DFT results

With PBEsol, we obtain for a neutral Ta_{Ir} center in tetragonal Ta-Nb-Ir compound Ta₂NbIr (No. 131) (32-atom cell, μi = μi(pure element)) a formation energy E_f of 1.84 eV.
With PET-OMat-S (machine-learned potential), we obtain for a neutral Ag_{Cu} center in cubic Ag-Cu-In compound AgCu₄In (No. 216) (24-atom cell, μi = μi(pure element)) a formation energy E_f of 0.39 eV.
Calculations on a neutral Vac_{Mo} center (site 2 of 2) in trigonal tantalum tungsten molybdenum carbide (TaWMo₂C₄) (No. 156) (32-atom cell, μi = μi(pure element)) with PET-OMat-S (machine-learned potential) yield a formation energy E_f of 6.52 eV.
Calculations on a neutral Mo_{W} center in orthorhombic tungsten molybdenum rhenium sulfide (W₂MoReS₈) (No. 44) (24-atom cell, μi = μi(pure element)) with HSE06 (remark: doubtful: it includes the strain energy of another functional's geometry) yield a formation energy E_f of -0.21 eV.
Calculations on a neutral Sn_{Zr} center in triclinic hafnium zirconium tin sulfide (Hf₂Zr₂SnS₁₀) (No. 2) (30-atom cell, μi = μi(pure element)) with HSE06+D3(BJ) (remark: doubtful: it includes the strain energy of another functional's geometry) yield a formation energy E_f of 3.92 eV.
With OFR2, we obtain for a neutral Srᵢ center in tetragonal Sr-Mg-Pd-Ga compound SrMgPd₂Ga (No. 119) (25-atom cell, μi = μi(pure element)) (remark: doubtful: it includes the strain energy of another functional's geometry) a formation energy E_f of 2.27 eV.
Calculations on a neutral Cᵢ center in tetragonal cobalt germanide (Co₈Ge) (No. 139) (germanium-rich, 27 atoms/cell) with r2SCAN yield a formation energy E_f of 1.31 eV.
With SG4, we obtain for a neutral C vacancy in Ti2CF2 (P-3m1) (35-atom cell, from the pure elements) (remark: doubtful: it includes the strain energy of another functional's geometry) a formation energy E_f of 3.10 eV.
With r2SCAN, we obtain for a neutral Vac_{Yb} center in cubic Yb-Pt compound YbPt₂ (No. 227) (ytterbium-rich, 24 atoms/cell) (remark: doubtful) a formation energy E_f of 2.75 eV.
Calculations on a neutral Caᵢ center in monoclinic Ca-Mg-Al compound CaMg₈Al₄ (No. 12) (26-atom cell, μi = μi(pure element)) with MS-B86bl (remark: doubtful: it includes the strain energy of another functional's geometry) yield a formation energy E_f of 2.44 eV.
Calculations on a neutral Vac_{Ti} center (next to 8 Al and 4 Ti) in orthorhombic Ti-Nb-Al compound Ti₃Nb₃Al₁₀ (No. 65) (32-atom cell, μi = μi(pure element)) with r2SCAN+rVV10 (remark: doubtful: it includes the strain energy of another functional's geometry) yield a formation energy E_f of 1.96 eV.
Calculations on a neutral Vac_{Zr} center (4-fold site) in trigonal Zr-Sn-Bi compound Zr₆SnBi₂ (No. 157) (27-atom cell, μi = μi(pure element)) with LDA (remark: doubtful: it includes the strain energy of another functional's geometry) yield a formation energy E_f of 1.15 eV.
With PET-OMat-S (machine-learned potential), we obtain for a neutral Vac_{S} center (site 1 of 5) in monoclinic Hf₃ZrS₅Te₃ (No. 6) (24-atom cell, μi = μi(pure element)) (remark: doubtful: it includes the strain energy of another functional's geometry) a formation energy E_f of 3.81 eV.
Calculations on a neutral Vac_{Ta} center in cubic Sc-Ta-Al compound ScTaAl₄ (No. 216) (24-atom cell, μi = μi(pure element)) with r2SCAN yield a formation energy E_f of 1.72 eV.
With vdW-DF3-opt2, we obtain for a neutral Vac_{Sb} center (site 2 of 8) in triclinic indium gallium aluminum antimonide (InGa₅Al₂Sb₈) (No. 1) (32-atom cell, μi = μi(pure element)) (remark: doubtful: it includes the strain energy of another functional's geometry) a formation energy E_f of 1.87 eV.
Calculations on a neutral Pt_{Si} center in hexagonal titanium platinum silicide (TiPtSi) (No. 186) (36-atom cell, μi = μi(pure element)) with MACE-MPA-0 (machine-learned potential) yield a formation energy E_f of 0.66 eV.
Calculations on a neutral Oᵢ center in hexagonal Mn-Al compound MnAl₅ (No. 189) (manganese-rich, 36 atoms/cell) with r2SCAN+rVV10 (remark: doubtful: the cells may be in different spin or electronic states, so their differences needn't come from the stated change) yield a formation energy E_f of -3.30 eV.
With HSE06, we obtain for a neutral Vac_{Mg} center (site 2 of 3) in tetragonal Sr-Mg compound SrMg₅ (No. 123) (magnesium-rich, 54 atoms/cell) (remark: doubtful: it includes the strain energy of another functional's geometry) a formation energy E_f of 0.58 eV.
With r2SCAN+D3(BJ), we obtain for a neutral Vac_{Pd} center in monoclinic La-Pd-Au compound La₂Pd₂Au₃ (No. 12) (28-atom cell, μi = μi(pure element)) a formation energy E_f of 1.16 eV.
Calculations on a neutral Vac_{Na} center in monoclinic cesium sodium mercury sulfide (CsNaHgS₂) (No. 12) (30-atom cell, μi = μi(pure element)) with r2SCAN yield a formation energy E_f of 3.41 eV.
With r2SCAN+SOC, we obtain for a neutral S vacancy (site 1 of 2) in Y8C3NS4 (R-3m) (32-atom cell, from the pure elements) a formation energy E_f of 5.18 eV.
Calculations on a neutral Kᵢ center in tetragonal potassium silver carbide (KAgC₂) (No. 123) (32-atom cell, μi = μi(pure element)) with LDA (remark: doubtful: it includes the strain energy of another functional's geometry) yield a formation energy E_f of -0.52 eV.
With HSE06, we obtain for a neutral Sn vacancy in CsSn2Br5 (Fmmm) (32-atom cell, from the pure elements) (remark: doubtful: it includes the strain energy of another functional's geometry) a formation energy E_f of 1.85 eV.
With PBEsol, we obtain for a neutral Tiᵢ center in hexagonal titanium gallium arsenide (Ti₁₀Ga₃As₃) (No. 189) (48-atom cell, μi = μi(pure element)) a formation energy E_f of 2.42 eV.
With PET-OMAD-S (machine-learned potential), we obtain for a neutral Al vacancy (next to 4 N) in Al3N2P (I-4m2) (54-atom cell, from the pure elements) a formation energy E_f of 4.39 eV.
Calculations on a neutral Vac_{Sr} center in tetragonal strontium gold zinc silicide (SrAuZnSi₂) (No. 119) (25-atom cell, μi = μi(pure element)) with r2SCAN+SOC yield a formation energy E_f of 3.57 eV.
With LDA, we obtain for a neutral Coᵢ center in rock-salt indium(III) nitride (No. 225) (32-atom cell, μi = μi(pure element)) (remark: doubtful: it includes the strain energy of another functional's geometry) a formation energy E_f of 3.25 eV.
With r2SCAN-L, we obtain for a neutral Vac_{Ru} center (next to 6 Ru and 8 Ti) in monoclinic Ti-Ru-Al compound Ti₅Ru₈Al₃ (No. 10) (32-atom cell, μi = μi(pure element)) (remark: doubtful: it includes the strain energy of another functional's geometry) a formation energy E_f of 2.87 eV.
Calculations on a neutral Rhᵢ center in rhombohedral cadmium rhodium fluoride (CdRhF₆) (No. 148) (32-atom cell, μi = μi(pure element)) with r2SCAN+rVV10 yield a formation energy E_f of -0.43 eV.
Calculations on a neutral F vacancy (site 3 of 3) in ScInCrF6 (C2) (27-atom cell, from the pure elements) with optPBE-vdW (remark: doubtful: it includes the strain energy of another functional's geometry) yield a formation energy E_f of 5.70 eV.
Calculations on a neutral Vac_{Cu} center in tetragonal scandium copper phosphide (ScCu₄P₂) (No. 136) (28-atom cell, μi = μi(pure element)) with optPBE-vdW (remark: doubtful: it includes the strain energy of another functional's geometry) yield a formation energy E_f of -0.10 eV.
Calculations on a neutral Vac_{Zn} center (next to 4 Ag and 8 Zn) in tetragonal Ag-Zn-Al compound Ag₂Zn₅Al (No. 139) (32-atom cell, μi = μi(pure element)) with HSE06 (remark: doubtful: it includes the strain energy of another functional's geometry) yield a formation energy E_f of 0.16 eV.